Task: estimate the r2SCAN+rVV10 result for the TiN(100)/CuAlTe2(001) interface.
Answer: shortest interatomic distance across the interface 2.98 Å and dipole-induced potential shift at the interface -2.09 eV

Task: estimate the r2SCAN+rVV10 result for the NiSi2(110)/B6P(01-12) interface.
Answer: shortest interatomic distance across the interface 1.96 Å and dipole-induced potential shift at the interface 0.0952 eV

Q: What does r2SCAN+rVV10 give for P63/mmc Ta2GaC(0001) on P42/mnm ZnF2(100)?
A: The shortest interatomic distance across the interface is 2.13 Å and the dipole-induced potential shift at the interface is -0.347 eV.

Q: What does r2SCAN+rVV10 give for the TeO3(01-12)/trigonal SiO2(10-10) interface?
A: The shortest interatomic distance across the interface is 1.63 Å.

Q: What does r2SCAN+rVV10 give for the Ti5Si4(001)/RbCl(100) interface?
A: The shortest interatomic distance across the interface is 2.49 Å and the dipole-induced potential shift at the interface is 1.97 eV.

Q: What does r2SCAN+rVV10 give for the MgF2(100)/SiC2N4(100) interface, coincidence cell 2?
A: The shortest interatomic distance across the interface is 1.63 Å.

Q: What does r2SCAN+rVV10 give for the NbPd3(001)/NaCl(100) interface?
A: The shortest interatomic distance across the interface is 2.66 Å and the dipole-induced potential shift at the interface is 2.54 eV.

Q: What does r2SCAN+rVV10 give for P4/mmm MnAl(001) on F-43m ZnSe(100)?
A: The shortest interatomic distance across the interface is 2.47 Å and the dipole-induced potential shift at the interface is -2.36 eV.